crystal  system  method  remark  min. d(C–O), adsorbate C to surface O [Å]  smallest H-acceptor separation among surface-donated O-H···F hydrogen bonds [Å]  largest change in C-F bond length on adsorption [Å]
CF$_{3}$ precursor or gas species adsorbed on hydroxylated anatase TiO$_{2}$(001), terminal OH site density 4.7/nm²  coverage 0.78 × 10¹⁴ cm⁻², molecular state  r2SCAN+rVV10  a self-trapped state could be lower; the gap nearly closes, so it's sensitive to the cell and method; the real surface's reconstruction is left out; at best metastable, as a reacted form is lower in r2SCAN+rVV10; a bond of the surface opens  1.31  1.87  0.068